Computed values

Compound	Symmetry	System	Functional	Remark	Result
Pt7Cu5	P4mm	Ag substituting for Cu (site 3 of 5), 20% Ag	PBEsol	-	DOS within ~0.4 eV of E_F 0.977 states/eV per atom
Mg7In2Ga2	C2/m	-	r²SCAN+SOC	-	DOS within ~0.4 eV of E_F 0.334 states/eV per atom
Nb2VO6	P42/mnm	Vac_O^{0} (site 1 of 2), 36-atom cell	HSE06	not the ground state	DOS within ~0.4 eV of E_F 0.043 states/eV per atom; spin polarization near the Fermi level 72.72 %; cell spin magnetic moment 12 μB; largest on-site spin moment 2.159 μB
L11 PdAg	R-3m	-	rev-vdW-DF2	-	DOS within ~0.4 eV of E_F 0.495 states/eV per atom
Ti3Co5B2	P4/mbm	V_B^{0}, 40-atom cell	HISS	-	DOS within ~0.4 eV of E_F 0.259 states/eV per atom
Ga3NPSb	C2	-	PBEsol	doubtful: it relaxed to a cell whose proportions differ from the given one's by over 8%	DOS within ~0.4 eV of E_F 0.202 states/eV per atom
MoSi2-type Au2Al	-	-	OFR2	-	DOS within ~0.4 eV of E_F 0.235 states/eV per atom
Zr3Zn3N	Fd-3m	-	r²SCAN+rVV10	-	DOS within ~0.4 eV of E_F 0.596 states/eV per atom
Rh7In	Fm-3m	-	TASK	-	DOS within ~0.4 eV of E_F 0.987 states/eV per atom
Sn4Bi2P	R-3m	V_Sn^{0} (3-fold site), 28-atom cell	HSE06	-	DOS within ~0.4 eV of E_F 0.422 states/eV per atom
CaRhCu4	F-43m	Ag_Cu, 1 in 16	PBEsol	-	DOS within ~0.4 eV of E_F 0.409 states/eV per atom
Sn3Ge2	Cm	-	r2SCAN	-	DOS within ~0.4 eV of E_F 0.078 states/eV per atom